isolated V atom on a suspended pristine 1H-WS₂ monolayer, where it lands by r²SCAN+rVV10 -> QTAIM charge of V 0.98 e, Hirshfeld magnetic moment of V 3.27 μB, total spin magnetic moment 5 μB, nearest-neighbour V–S distance 2.31 Å, nearest-neighbour V–W distance 2.87 Å
single V atom on unsupported 1H-phase MoS₂ monolayer with a Mo vacancy and three of the S atoms bonded to it also missing, cut from the upper face, where it lands from above by r²SCAN+rVV10 -> QTAIM charge of V 1.20 e, Hirshfeld magnetic moment of V 0.75 μB, total spin magnetic moment 1 μB, nearest-neighbour V–S distance 2.30 Å, nearest-neighbour V–Mo distance 2.61 Å
one V adatom on freestanding monolayer h-BN with a ring vacancy of six atoms whose 6 edge atoms each bear one H, where it lands by r²SCAN+rVV10 -> QTAIM charge of V 0.51 e, Hirshfeld magnetic moment of V 3.91 μB, total spin magnetic moment 5 μB, nearest-neighbour V–H distance 1.94 Å, nearest-neighbour V–N distance 2.21 Å
silicon carbide (P6₃mc), substitutional V on the Si site at the (4,1) stacking fault on the (0001) plane, 4H polytype, Zhdanov numbers counted towards the Si face, charge +1 by r²SCAN (VASP) -> Bader charge of V at the site nearest the fault plane 1.7 e, d_min(V–C) at the site closest to the fault plane 1.920 Å, off-center displacement of V at the site closest to the fault plane 0.00 Å, vanadium Bader net charge away from the fault (bulk-like site) 1.7 e, shortest nearest-neighbour distance d(V–C) at a site remote from the fault 1.922 Å, V off-site displacement (far from the fault plane) 0.04 Å
interstitial V in amorphous TiN, relaxed from the largest voids, mean over sites by DFT (r2SCAN) (remark: a learned potential made the glass) -> atoms-in-molecules (AIM) charge on V at the saddle of the easiest diffusion jump 0.96 e, V_Bader(V) at the lowest-barrier saddle point 11.2 Å3, on-site magnetic moment of vanadium at the saddle point of the lowest-activation-energy hop 0.6 μB, distance from V to its nearest atom at the easiest hop's saddle 1.94 Å